Simulation summary

According to r²SCAN, LiCuCO3 (space group Ibca) has a ρ_calc of 3.41 g/cc, an energy above the convex hull of competing phases of 57 meV/atom and a cohesive energy Ec of 5.04 eV atom⁻¹.
According to r²SCAN, quadruple perovskite NaMn7O12 (space group Im-3) has a ρ_calc of 5.13 g/cc, an energy above the convex hull of competing phases of 8 meV/atom, a cohesive energy Ec of 4.96 eV atom⁻¹ and a density of states at the Fermi energy of 0.20 per eV per atom.
According to r²SCAN, Ba2NbO(PO4)2F (space group P1) has a ρ_calc of 3.83 g/cc, an energy above the convex hull of competing phases of 26 meV/atom and a cohesive energy Ec of 5.93 eV atom⁻¹.
At the r²SCAN level, hexagonal SrYNi2P2 (space group P63/mmc) shows a ρ_calc of 5.39 g/cc, an energy above the convex hull of competing phases of 14 meV/atom, a cohesive energy Ec of 4.82 eV atom⁻¹ and a density of states at the Fermi energy of 0.30 per eV per atom.